Formula & Symmetry & Case & Theory & Remark & Result & measured \\
\hline
AlZrHf & Pm, monoclinic & - & AM05 & - & computed bandgap energy 0.00 eV & - \\
BaO4IBr & Aea2, orthorhombic & - & DFT-HSE06 & doubtful: it includes the strain energy of another functional's geometry & energy relative to the composition-weighted average of BaO4Br2 and BaO4I2 in their Ccce forms -0.395 meV atom⁻¹ & - \\
Al4In2Ag3Li3Se12 & I-4, tetragonal & - & MACE-MPA-0 (machine-learned potential) & - & θD from the mean sound velocity 216.0 K & - \\
Rh3BaB2 & P6/mmm, hexagonal & (0001) biaxial strain, ε∥ = +2%, ε⊥ = 0 & DFT-HSE06 & without LO-TO splitting & highest phonon wavenumber at q = 0 (without LO–TO splitting) 541 1/cm & - \\
BaNaAs & F-43m, cubic & - & PET-OMat-S (machine-learned potential) & - & volume 35.6 Å³/atom & - \\
ZnPbP2 & I-42d & +3% biaxial strain in the (001) plane, other dimensions held & DFT-r2SCAN & - & total energy per atom referenced to zero strain 17.87 meV atom⁻¹; mean in-plane stress σ∥ (positive = tensile) 3.737 GPa & - \\
rock salt GaN & Fm-3m, cubic & +1.5% isotropic strain within the (110) plane & HISS & - & computed bandgap energy 2.36 eV & unstrained GaN (P63mc): band gap = 3.36 eV (300 K, direct) \\
SrLaPd6Au4 & Immm & - & DFT (LDA) & doubtful: the average over energy may be far from the value at the Fermi level itself, and can even change the other way & near-Fermi-level density of states (DOS, window half-width ≈ 0.4 eV) 0.513 states/eV per atom & - \\
ZnHg2BeS4 & P3m1, trigonal & - & PET-OMAD-S (machine-learned potential) & - & elastic stiffness c44 22.78 GPa; ν (Hill average) 0.341; polycrystalline P-wave velocity 4.018 km s⁻¹; polycrystalline transverse sound velocity 1.973 km s⁻¹; θD from the mean sound velocity 240.2 K & - \\
Mo3S2Se4 & P-3m1, trigonal & - & LDA (VWN) & - & near-Fermi-level density of states (DOS, window half-width ≈ 0.2 eV) 0.447 states/eV per atom & - \\
AlGa2N2P & P3m1, trigonal & +1% isotropic strain within the (11-20) plane & mTASK & - & near-Fermi-level density of states (DOS, window half-width ≈ 0.2 eV) 0.042 states/eV per atom & - \\
Ga5N3P2 & R-3m, rhombohedral & - & PET-OMAD-S (machine-learned potential) & - & volume 12.0 Å³/atom & - \\
ordered Cs0.25K0.75HO & P1, triclinic & - & DFT-HSE06 & doubtful: it includes the strain energy of another functional's geometry & energy relative to the composition-weighted average of CsHO and KHO in their Cmc21 forms 18.97 meV atom⁻¹ & - \\
Zn4S3Te & P3m1 & - & DFT-PBEsol & - & lowest zone-centre optic mode frequency (negative when imaginary) 39.12 1/cm; mean κ_lat (T = 300 K) 9.518 W/(m K); phonon thermal conductivity κph in the plane normal to c at 300 K 10.94 W/(m K); c-axis κ_lat at 300 K 6.681 W/(m K); average lattice thermal conductivity of the isotopically pure crystal at 300 K 9.903 W/(m K) & - \\
Co4Ti3Fe & Im-3m & - & DFT (LDA) & - & near-Fermi-level density of states (DOS, window half-width ≈ 0.2 eV) 1.380 states/eV per atom; spin polarisation in the vicinity of the Fermi level -56.74 %; maximum site-projected spin moment 2.213 μ_B & - \\
ordered FeNi2Mg0.5Hg0.5N & I4/mmm, tetragonal & - & vdW-DF-C09 & - & magnetic moment per atom 0.43 μB per atom & - \\